Computed values

TiZr$_2$Si (space group R$\bar{3}$m) | GGA-PBE (remark: not the ground state) | density of states within about 0.4 eV of the Fermi level: 1.105 states/eV per atom | largest spin moment on one atom: 0.917 μB
RuNiGe2 (space group P21) | GGA-PBE | volume: 13.8 Å³/atom
ordered Mg$_{0.125}$Cd$_{0.375}$Zn$_{0.5}$O (space group P3m1), +1.5% equibiaxial strain in (0001) | GGA-PBE | strain normal to the (0001) plane: -1.364 %
Ag$_2$AuCl$_3$ (space group P$\bar{3}$m1), keeping the Ag$_2$AuBr$_3$ lattice | GGA-PBEsol | mean distance to the nearest neighbour: 2.829 Å | mean distance from the Cl site to its 6 nearest neighbours: 2.835 Å
CsCl-type CsI, -3.6% equibiaxial strain in (110) | GW (G0W0 from LDA) | computed smallest direct gap: 5.580 eV; vs measured: unstrained CsI (CsCl type, Pm-3m): band gap 6.1 eV
VS$_2$, sheet, uniaxially strained in-plane by +3%, normal to a shortest lattice vector, remaining dimensions unchanged | LDA | mean distance to the nearest neighbour: 2.313 Å | height between the outermost atoms: 2.898 Å | shortest distance from S to its first shell of neighbours: 2.313 Å | longest distance from S to its first shell of neighbours: 2.331 Å
NbN (space group P6$_3$mc) | GGA-PBEsol (remark: doubtful: it includes the strain energy of another functional's geometry) | energy relative to the P63/mmc structure: 265.2 meV/atom
CoNi$_3$Al$_4$ (space group R3), keeping the CoNi$_3$Si$_4$ lattice | BLYP | density of states within about 0.2 eV of the Fermi level: 0.611 states/eV per atom
PtNi$_3$ (space group R$\bar{3}$m), nonmagnetic calculation | r²SCAN (remark: doubtful) | density of states within about 0.4 eV of the Fermi level: 1.880 states/eV per atom
Sn$_2$ZrS$_6$ (space group P$\bar{3}$m1) | HSE06@PBE | computed band gap: 2.04 eV
kesterite Cu2ZnSnSe4 (space group I-4), +2% biaxial strain in the (001) plane | PET-OMat-S+D3(BJ) (machine-learned potential) | energy relative to the unstrained cell: 3.362 meV/atom | mean in-plane stress, positive in tension: 1.155 GPa
ordered CuAl$_{0.25}$Ga$_{0.75}$O$_2$ (space group P$\bar{3}$m1), +2.4% equibiaxial strain in (0001) | GLLB-SC | computed smallest direct gap: 2.777 eV
ordered Sn$_{0.25}$Ge$_{0.75}$ (space group P3m1), +1.6% equibiaxial strain in (0001) | PBEsol+SOC | volume: 26.6 Å³/atom
VCuCl$_2$F (space group P2/m) | HSEsol (remark: not the ground state) | largest spin moment on one atom: 2.669 μB
LiCa$_2$Ga (space group Fm$\bar{3}$m) | MACE-MPA-0 (machine-learned potential) | volume: 26.2 Å³/atom
Hg$_2$ZnTe$_3$ (space group Imm2) | PET-OMat-S (machine-learned potential) | formation energy: -0.26 eV/atom